Simulation summary

Sr$_{2}$CuO$_{2}$F$_{2}$ in Fmmm, orthorhombic; PBEsol; volume 14.1 Å³ per atom
La3Ir in Pnma, (100) surface, 11.0 Å film; HSEsol+SOC; calculated band gap 0.00 eV
In$_{4}$Ga$_{2}$SbP$_{5}$ in C2, monoclinic; HSE06; electron effective mass 0.08 electron masses
Pu3Ga in Pm-3m, (111) surface, 5.1 Å film; PBEsol (remark: not the ground state); surface energy 1.25 J/m²
Ba$_{2}$CN$_{2}$Br$_{2}$ in C2/m, monoclinic; PBEsol; static dielectric constant 8.2
(100) Ca$_{2}$ScCu$_{9}$ surface in C2/m, monoclinic, 4.1-Å-thick slab; PBEsol; calculated band gap 0.00 eV
(001) Mg$_{4}$YAg surface in Pmma, orthorhombic, 15.3-Å-thick slab; r2SCAN; mean distance to the nearest neighbour 2.853 Å; distance between the film's outermost nuclei 13.37 Å; shortest distance between two atoms 2.750 Å
Ti$_{4}$CoGe$_{3}$ in I4/mcm, tetragonal; SevenNet-0 (machine-learned potential) (remark: without LO-TO splitting); highest zone-center phonon 284 cm⁻¹
Cu$_{3}$GeO$_{4}$, (010) surface slab, about 11 Å thick, orientation given in the ordered crystal's axes, with selenium in place of the outermost oxygen; r2SCAN; work function 4.97 eV
Sc$_{15}$BiTe$_{4}$Se$_{4}$ in P1, triclinic; PBEsol; density of states within about 0.4 eV of the Fermi level 0.947 states/eV per atom
InGaS3 in P61, Sn substituting for In, 1 in 6; r2SCAN+rVV10; substitution energy 1.45 eV
LaPdGe2Si in I4mm, (100) surface, 11.1 Å film; HSE12s (remark: doubtful: it includes the strain energy of another functional's geometry); surface energy 0.94 J/m²